First-principles data

We ran PBEsol on CaMg3Se4 in No. 8 (-3.6% [010] uniaxial strain) and found that its static dielectric constant κ is 7.
We ran PET-OMAD-S (machine-learned potential) on thoreaulite (SnTa2O6) (remark: without LO-TO splitting) and found that its highest-frequency Γ mode without LO–TO splitting is 890 1/cm.